DFT results

With mBEEF, we obtain for a (001)-oriented CoNi2Al2 surface (I4/mmm, tetragonal) (14.4 Å thin film) a vacuum work function of 4.70 eV.
With r²SCAN, we obtain for a (11-20)-oriented Ni3Au2CuSn6 surface (P-31m, trigonal) (7.0 Å thin film) a vacuum work function of 4.23 eV.
With HISS, we obtain for a film, in (100) orientation, of FePd2Cu (~8 Å thick ({110} of the parent tetragonal lattice), outermost Cu replaced by Ag) a vacuum work function of 4.54 eV.
Calculations on a (100)-oriented SrPdCuGe2 surface (I-4m2, tetragonal) (4.3 Å thin film) with HSE yield a vacuum work function of 3.52 eV.